Calculated properties

## Zr5Sb3P in No. 193, (0001) surface, terminated by a half layer of Zr2P, with Zr3Sb3 beneath
DFT-r2SCAN results
surface energy per unit area: 1.24 J/m2

## SnV4O12 in No. 5, (100) surface, terminated by 2 O (out of 3 O), with O, O, V, V, O (out of 3 O) and O beneath
DFT-r2SCAN results
surface energy per unit area: 0.49 J/m2